First-principles data

| crystal | space group | case | theory | remark | result |
|---|---|---|---|---|---|
| HfSeTe | P3m1 | sheet, layer count 1 | DFT (LDA) | doubtful: it includes the strain energy of another functional's geometry | ΔHf -1.00 eV atom⁻¹ |
| Ga2SSe | P-3m1 | - | DFT (LDA) | - | ΔHf -0.63 eV atom⁻¹ |
| MgO6Si2Zn | R3 | neutral F interstitial, 40-atom cell, μi = μi(pure element) | DFT (PBEsol) | - | formation energy E_f 2.15 eV |
| NiPt | R-3m | (11-20)-oriented surface, 8.0 Å thick film | DFT (LDA) | - | near-Fermi-level density of states (DOS, window half-width ≈ 0.2 eV) 1.855 states/eV per atom; spin polarization P close to the Fermi level -45.26 %; largest local spin magnetic moment μ_spin 0.799 μB |
| AgNi | Pm-3m | (110)-oriented surface, 17.0 Å thick film | DFT (PBEsol) | - | mean nearest-neighbour distance 2.568 angstrom; height difference between the highest and lowest nuclei in the film 15.49 angstrom; minimum interatomic distance 2.548 angstrom |
| InSb | P3m1 | neutral vacant Sb site, in the antimony-rich limit, using a cell of 36 atoms | DFT (PBE) | - | formation energy E_f 2.02 eV |
| Ge2LaPd2 | I4/mmm | Ga substitutional on Ge, Ga doping level: 25% | rSCAN | - | near-Fermi-level density of states (DOS, window half-width ≈ 0.4 eV) 0.587 states/eV per atom |
| Ga2STe | P-6m2 | neutral Ga-on-S antisite defect, 32-atom supercell, +1.5% in-plane biaxial strain, (0001)-oriented in the ordered crystal's frame, pure-element reservoirs | PBE+D3(BJ) | - | formation energy E_f 2.59 eV |
| SeZn | - | (10-10) film, thickness of about 14 Å, with substitution of the outermost Se by Te | HSE06@PBE | - | theoretical minimum vertical band gap 1.867 eV |
| Ga5PAs2Sb2 | Imm2 | (100) surface, 4.2 Å film | DFT (PBE) | - | mean nearest-neighbour distance 2.444 angstrom; height difference between the highest and lowest nuclei in the film 2.965 angstrom; minimum interatomic distance 2.319 angstrom |
| Ag2CdHgAs2S6 | P1 | - | PET-OMat-S (machine-learned potential) | - | ΔHf -0.20 eV atom⁻¹ |
| CdV2O6 | C2/m | (010) surface, 3.6 Å film | PBE+D2 | - | E_vac − E_VBM 7.26 eV |